Computed values

crystal, case, method, remark, result
amorphous InGaZnO4, "O atom (bonded to 1 In and 3 Zn; 3.57 Å from the defect) at interstitial H (charge -1; as a hydroxyl; nearest metals Ga at 2.4 Å, Ga at 2.4 Å, Zn at 2.6 Å, Zn at 3.1 Å and Zn at 3.1 Å)", LAK on r2SCAN geometries, "such values missed their lab check; a learned potential made the glass; metals trap two of the electrons, and in HSE06 such forms are almost never as stable as charge +1; includes a lasting rearrangement of the glass", quadrupole coupling C_Q of ¹⁷O 3.09 MHz
one Ni atom on free-standing monolayer 1H-MoS2 with Re in place of one Mo, -, r2SCAN+rVV10, not checked against measurements, barrier to pass through the sheet from where it lands 2.95 eV
ZrO₂ (Pca2₁) doped with Ti at 6.25% of the cation sublattice, "ε = 0% (biaxial), (111) film, Zr₃₀Ti₂O₆₄ SQS supercell, uniform P reversal, spacer and polar layers trading places", r2SCAN+rVV10, not checked against measurements, "energy of the reversed state relative to the start, with the dopants left in place 0.0 meV per formula unit; spontaneous polarization (half the charge switched along c) 52.7 μC/cm²; spontaneous polarization (normal to the film) 30.7 μC/cm²"
non-crystalline In-Zn oxide of metal composition In:Zn = 1:1, "O atom (bonded to 2 In and 2 Zn; 3.35 Å from the defect) at interstitial H (charge -1; as a hydroxyl; nearest metals Zn at 2.5 Å, Zn at 2.5 Å, Zn at 2.6 Å, In at 2.6 Å and In at 2.6 Å)", DFT (r2SCAN), "such values missed their lab check; a learned potential made the glass; metals trap two of the electrons, and in HSE06 such forms are almost never as stable as charge +1", quadrupole coupling C_Q of ¹⁷O 1.65 MHz; field-gradient asymmetry η 0.75
"the intermediate in the aqueous cleavage of the Si-N bond of Si(OH)-NH at a corner of the cage Si4(NH)6, whose other corners bear H (a cluster model of silicon nitride) by acid hydrolysis with H3O⁺", "3 further explicit waters, etchant at 1 mol/L, associative path; at this point: adduct", B3LYP-D4/C-PCM, -, Si-N distance (bond to the leaving group) 2.050 Å
gas-phase dissociative ionization e⁻ + V(vinyl)Cl3 → V(vinyl)Cl2⁺ + Cl + 2 e⁻, -, r2SCAN-D4//ωB97X-D3(BJ), not checked against measurements; a ground state's spin is unsure, thermochemical threshold energy at 0 K 11.51 eV
the reaction MoO2(acac)2* + O* → MoO2(CH3C(O)CHC(CH2)O)(acac)* + OH* on Mo(321), acac: acetylacetonate, r2SCAN+rVV10//rev-vdW-DF2, "the same calculation in rev-vdW-DF2 missed its lab check; the barrier may be far too high, as the path may not begin at the reactant's lowest pose", activation barrier from the separately adsorbed reactants 1.92 eV
breaking of the Si–C bond in Si(OH)F₂-CH₂SiH₃ (model cluster for SiC or SiCO) by aqueous HF, "3 extra explicit H2O, [etchant] = 1 M, associative alternative to the lowest pathway found", ωB97M-V/C-PCM//B3LYP-D4, this method missed its lab check, Gibbs energy barrier at 25 °C (largest rise from the reactants or any minimum reached first) 152.6 kJ/mol